Calculated properties

1. SrBi2O6 (P-31m): AMSET without the carriers' screening of phonons (r2SCAN's bands fitted to HSE06's, with spin-orbit coupling) electron mobility at 900 K (AMSET) 7 cm²/(V s), maximum n-type power factor at 900 K (AMSET) 2.1 μW/(cm K²), thermoelectric power from AMSET for 10¹⁹ electrons/cm³ at 900 K -322 μV/K, peak n-type ZT at 900 K with an assumed lattice thermal conductivity 0.17, electron drift mobility along the second-best axis at T = 900 K from AMSET 8 cm²/(V s), inverse electron lifetime due to polar phonons in the impurity-free crystal at 900 K 505.6 per ps
2. BaLaGa3O7 (Cmm2): AMSET without the carriers' screening of phonons (r2SCAN's bands fitted to HSE06's, with spin-orbit coupling) electron mobility at 900 K (AMSET) 7 cm²/(V s), maximum n-type power factor at 900 K (AMSET) 1.9 μW/(cm K²), thermoelectric power from AMSET for 10¹⁹ electrons/cm³ at 900 K -310 μV/K, peak n-type ZT at 900 K with an assumed lattice thermal conductivity 0.15, electron drift mobility along the second-best axis at T = 900 K from AMSET 7 cm²/(V s), inverse electron lifetime due to polar phonons in the impurity-free crystal at 900 K 598.1 per ps
3. B2CS (I-42d): AMSET without the carriers' screening of phonons (r2SCAN's bands fitted to HSE06's, with spin-orbit coupling) electron mobility at 900 K (AMSET) 86 cm²/(V s), maximum n-type power factor at 900 K (AMSET) 37.5 μW/(cm K²), thermoelectric power from AMSET for 10¹⁹ electrons/cm³ at 900 K -411 μV/K, peak n-type ZT at 900 K with an assumed lattice thermal conductivity 1.52, electron drift mobility along the second-best axis at T = 900 K from AMSET 124 cm²/(V s), inverse electron lifetime due to polar phonons in the impurity-free crystal at 900 K 30.6 per ps